1. RhPtNiAl3 (space group P4mm), Ga substituting for Al (next to 6 Al, 4 Pt and 4 Rh), 1 in 12: r2SCAN mean density of states in a window of roughly ±0.4 eV centred on EF 0.364 states/eV per atom
2. La-Ni-Zn compound La2Ni2Zn (space group Immm, no. 71): HSE12s+SOC theoretical band gap 0.0 eV
3. strontium iridium germanide SrIrGe2 (space group C2/c, no. 15), calcium at the strontium position, substituted fraction x = 1/8: r2SCAN mean density of states in a window of roughly ±0.4 eV centred on EF 0.437 states/eV per atom
4. indium chromium sulfide InCrS3 (space group Cmc21, no. 36), freestanding sheet, 2-layer stack: HSE06 theoretical band gap 2.0 eV
5. CsRbHOCl (space group Cm, no. 8): r2SCAN+D4 average volume per atom 26 Å^3/atom
6. AlBN2 (space group R3m, no. 160): RS-DDH theoretical largest eigenvalue gap in the neighborhood of the Fermi level 4.866 eV, theoretical E_gap (HOMO-LUMO) 4.866 eV
7. Bi2Se2Te (space group Immm, no. 71), (100) facet, film 10.6 angstroms in thickness: PBEsol ionization potential 5.1 eV
8. scandium nitride Sc2N (space group R-3m, no. 166), (11-20) facet, film 9.6 angstroms in thickness: PBEsol mean density of states in a window of roughly ±0.2 eV centred on EF 1.012 states/eV per atom
9. Ca4Fe4P4CN3 (space group I4mm, no. 107): PET-OMat-S (machine-learned potential) Hill-averaged shear modulus GH 81.16 GPa, VRH Young's modulus 200.7 GPa, highest Γ-point phonon frequency of the simulation cell 962.0 cm-1, formation energy referenced to the P4/nmm phases of CaFePN and CaFePC -2.162 meV/atom, νH 0.236, polycrystalline longitudinal sound velocity 7.452 km s⁻¹
10. Zr4RhGe (space group I422), Nb substituting for Zr, 1 in 16: r2SCAN+SOC (remark: doubtful: it includes the strain energy of another functional's geometry) energy of substitution 0.6 eV
11. V2Ru3Ge2 (space group R3m), (11-20) surface, 8.3 Å film: r2SCAN+SOC mean density of states in a window of roughly ±0.2 eV centred on EF 0.553 states/eV per atom
12. CrB-type NbB (space group Cmcm), (100) surface, 9.8 Å film: HSE06 vacuum work function 4.0 eV; vs experiment: NbB (Cmcm): work function 3.58 eV (extrapolated to 0 K from linear high-temperature dependence)
13. Li2UBr6 (space group C2/m), (110) surface, 11.4 Å film: PBEsol (remark: doubtful: the gap is so narrow that the bands may be crossed or inverted) theoretical band gap 0.1 eV
14. C (space group Fd-3m), (111) surface, 6.2 Å film, hydrogen-capped: HSE06 ionization potential 4.4 eV
15. titanium nickel silicide TiNi3Si8 (space group R-3m, no. 166), palladium at the nickel position (site 2 of 2), substituted fraction x = 1/12: r2SCAN cell length a 3.737 Å, lattice parameter c 41.68 Å, doped-site bond distance d_avg, averaged over the 8 nearest neighbours 2.440 Å, ΔV_atom/V_atom 1.411 %
16. TiMoSi (space group Pnma), (001) surface, 4.0 Å film: HSE06 theoretical band gap 0.0 eV
17. platinum nickel oxide Pt3NiO8, freestanding sheet: r2SCAN theoretical largest eigenvalue gap in the neighborhood of the Fermi level 1.114 eV, theoretical E_gap (HOMO-LUMO) 1.114 eV
18. Sc-Ni-Cu compound Sc4NiCu3 (space group P4/mmm, no. 123): PBEsol average volume per atom 16 Å^3/atom
19. Zn2Cr3O8 (space group C2/m), (100) surface, 14.2 Å film: HSE06 maximum spin magnetic moment on a single atom 1.883 Bohr magnetons
20. Y-Al-Co-Ir compound Y2AlCo2Ir (space group C2/m, no. 12): WC (remark: doubtful: it includes the strain energy of another functional's geometry) formation energy referenced to the R-3m phases of Y2AlCo3 and Y2AlIr3 -23.03 meV/atom
21. Ag2Zn2TeO6 (space group C2/m, no. 12), (010) facet, film 9.2 angstroms in thickness: mBEEF theoretical band gap 1.3 eV
22. ZrTeSe4 (space group P2/m, no. 10), freestanding sheet, 2-layer stack: HSE06+D3 theoretical band gap 1.4 eV
23. hafnium zirconium titanium telluride HfZrTiTe6 (space group P3m1, no. 156), neutral missing tellurium atom (site 1 of 6), 36-atom cell, μi = μi(pure element): r2SCAN+SOC (remark: doubtful: it includes the strain energy of another functional's geometry) ΔEf 3.0 eV
24. aluminate sodalite Cd4Al6O12S, neutral missing aluminum atom, simulation box of 46 atoms: MS0 total magnetic moment per cell 3.001 Bohr magnetons, maximum spin magnetic moment on a single atom 0.565 Bohr magnetons
25. W-Ag compound W3Ag (space group Immm, no. 71), (010) facet, film 8.8 angstroms in thickness: PBEsol E_surf 2.7 J/m²
26. zirconium ruthenium iodide ZrRuI6 (space group P31m, no. 157), titanium at the zirconium position, substituted fraction x = 1/6: LDA theoretical largest eigenvalue gap in the neighborhood of the Fermi level 0.678 eV, theoretical E_gap (HOMO-LUMO) 0.678 eV
27. Ti-Ta-Mo compound Ti2TaMo3 (space group P3m1, no. 156), (11-20) facet, film 4.5 angstroms in thickness: HSEsol theoretical band gap 0.0 eV
28. vanadium gallium carbide V4GaC3 (space group P63/mmc, no. 194): PBEsol+DMFT long-time d-shell moment in the paramagnet (maximum over sites) 0.086 Bohr magnetons, instantaneous d-shell moment (maximum over sites) 1.774 Bohr magnetons
29. Ni3GeSi (space group P-6m2, no. 187), (11-20) facet, film 9.5 angstroms in thickness: HSE06 vacuum work function 5.0 eV
30. platinum niobium selenide PtNb2Se6 (space group C2/m, no. 12), neutral missing selenium atom (site 3 of 3), simulation box of 27 atoms: rMS-RPBEl mean density of states in a window of roughly ±0.4 eV centred on EF 0.306 states/eV per atom
31. vanadium chromium carbide VCr2C2 (space group Cmc21, no. 36): PET-OMat-S (machine-learned potential) formation energy per atom -0.3 eV per atom
32. nickel disilicide (space group I4/mmm, no. 139), neutral missing silicon atom, -0.75% biaxial strain in the (001) plane, 24-atom supercell: PBEsol mean outward displacement of first-shell atoms from the defect site 0.049 Å, largest displacement magnitude among host-lattice atoms 0.068 Å